First-principles data

1. amorphous Al3Y, melt-quenched: GGA-PBEsol (remark: a learned potential made the glass) smallest distance between two yttrium atoms 3.27 angstrom, shortest Y–Al distance 2.76 angstrom, smallest distance between two aluminum atoms 2.48 angstrom
2. α-quartz SiO2 in P3221, F on O's site next to Hf on Si's site, charge +1, atom: Hf with 6 O at 1.89 to 2.84 Å, part of the defect: r2SCAN ΔSCF (remark: such values missed their lab check, which had only other elements; the frozen core may make Hf's shifts 10 to 20% too large) Hf 4f XPS chemical shift vs. Hf on the Si site (q = 0) 1.59 eV, initial-state component of the Hf 4f XPS chemical shift, referenced to hafnium substituting for silicon in the 0 charge state 1.70 eV, Hf 4f XPS shift due to final-state effects (referenced to hafnium substituting for silicon in the 0 charge state) -0.11 eV
3. bare Cu(111) surface, reaction [C2HN3]H* + RuO4 → [C2HN3]ORuO2(OH)* at a full inhibitor layer of 1,2,4-triazole (bound by triazole → C2H2N3* + ½ H2; 5.4 per nm²), simulation cell cross-section 1.48 nm²: r2SCAN+rVV10 (remark: not checked against measurements) reaction energy with the products still adsorbed, referenced to the separated reactants -2.05 eV
4. bare amorphous HfO2, inhibitor layer of aniline (bound by aniline → C6H6N* + H*), 1.19 nm² cell: HSE06-D3(BJ)//r2SCAN+rVV10 (remark: r2SCAN+rVV10 missed its lab check on layers' densities and losses; one patch of a glass that a learned potential made) saturation coverage θ_sat (filled until no sites remain or further molecules gain over 0.5 eV less than the first) 1.7 molecules per nm²
5. a-InGaZnO (In:Ga:Zn = 1:3:2), Ga atom (neighbours O at 1.85, 1.89 and 1.92 Å; nearest metal Ga at 2.85 Å; 1.82 Å from the defect) with the most spin in its sphere at an O vacancy holding one H (charge 0; as H on metal; the missing O was bonded to 2 Ga and 1 Zn; nearest metals Ga at 1.7 Å, Ga at 1.8 Å, Zn at 2.0 Å, Ga at 3.5 Å and Zn at 3.6 Å): LAK on r2SCAN geometries (remark: a learned potential made the glass; this form is never the stable one in HSE06) s-channel spin population in the atom's projector augmented-wave sphere 0.154 electrons, α minus β p-electron population in the atom's PAW sphere 0.132 electrons, spin-up minus spin-down d occupation in the atom's PAW sphere -0.002 electrons
6. gaseous Hf(NEt2), name: (diethylamido)hafnium: ωB97M-V//ωB97X-D3(BJ) Hf 5d contribution to the orbital from which the electron is removed in vertical ionisation 89 %, fraction of the vertically ionized orbital outside the occupied free-atom shells 8 %, RMS radius of the orbital vacated by vertical ionization 1.4 angstrom
7. Si–H bond-breaking reaction of the model silicon cluster SiH(SiH3)2-H with H2F3⁻ in water, associative pathway, 3 additional explicit waters, etchant concentration 1 mol/L: PBE0-D3(BJ)/SMD//B3LYP-D4 (remark: this method missed its lab check) ΔG‡ at 25 °C (maximum rise in G from the reactants or any prior minimum) 74.0 kJ mol⁻¹, common logarithm of the transition-state theory (TST) rate per bond per second in 1 molar etchant at 25 °C -0.2
8. one Co atom on free-standing pristine monolayer InSe: HSE06+rVV10 on r2SCAN+rVV10 geometries (remark: the same calculation in r2SCAN+rVV10 missed its lab check) maximum binding energy over all sites, relative to the free atom (positive = bound) 2.19 eV, relative energy of the permeation transition state (reference: isolated atom) -1.02 eV
9. a shorted capacitor of polar (Pca21) Hf0.5Zr0.5O2 (001) between W(110) electrodes, 8 cation planes thick, ordered alloy, bcc W strained to fit the film, abrupt single-domain model, polarization counted from cubic fluorite, with 1 O removed for each outermost cation at its top interface, polarized toward the top interface: PBEsol with a finer k-mesh on r2SCAN+rVV10 geometries (remark: not checked against measurements; includes any change in the interface's reconstruction) formation energy of the O-deficient interface from the stoichiometric one, referenced to O2 at 0 K without correction 4.60 eV per O removed
10. gas-phase ion-pair formation e⁻ + GeH(OMe) → GeH⁻ + OCH3⁺ (rearranged) + e⁻: ωB97M-V//ωB97X-D3(BJ) (remark: not checked against measurements) E_th (thermochemical, 0 K) 9.83 eV
11. 4-cation-layer free-standing (110) slab of α-PbO2-structured TiO2 (Pbcn), clean slab, indexed to a 4.5 × 5.5 × 4.9 Å bulk cell: r2SCAN+rVV10 (remark: not checked against measurements) cation interlayer distance d_1,2, counted from the surface and averaged over the two sides of the slab 3.468 angstrom, cation interlayer distance d_2,3, counted from the surface and averaged over the two sides of the slab 3.457 angstrom
12. Cu native-oxide surrogate, Cu2O(100) with 5.6 bridging OH per square nanometer, butanethiol adsorbed, surface cell area 1.43 nm², p = 10 Pa: transition-state theory on optB88-vdW//r2SCAN+rVV10 (remark: not checked against measurements) log₁₀ of the equilibrium fractional surface coverage of the undissociated molecule at 250 °C, reactions excluded -5.9
13. YAl3N4 in Cm, Ti_Y, alloy with ordered site occupancies: r²SCAN minimum Ti–N interatomic distance in charge state 0 1.95 angstrom, Δr(Ti) from the lattice site, q = 0 0.01 angstrom
14. the reaction SiH3SiH2SiH2* → SiH2SiH2* + SiH3* on Si/Ti-terminated C54-TiSi2(131) (axes a < b < c): harmonic transition-state theory on RPBE//rev-vdW-DF2 (remark: the path may not begin at the reactant's pose) lg(k_rev/s⁻¹) at 300 °C, site-normalised, unit coverages 2.8
15. gas-phase dissociation TiCpF3 → TiF3 + Cp: r2SCAN-D4//ωB97X-D3(BJ) (remark: not checked against measurements) bond dissociation energy (BDE) at 0 K 3.27 eV
16. half-Heusler CaAuBi, r2SCAN-relaxed structure: r²SCAN (remark: without dispersion, so weakly bound layers or chains may lie too far apart) ρ₀λ figure of merit in the constant-mean-free-path approximation 95.3 ×10⁻¹⁶ Ω m²